Simulation summary

Crystal & Space group & System & Theory & Hole mass (harmonic mean over directions) [m_e] & Energy relative to the unstrained cell [meV/atom] & Mean in-plane stress, positive in tension [GPa] \\
\hline
SrMoS4 & I41/amd & +1.5% biaxial strain in the (001) plane & r²SCAN & 2.042 & 1.692 & 0.704 \\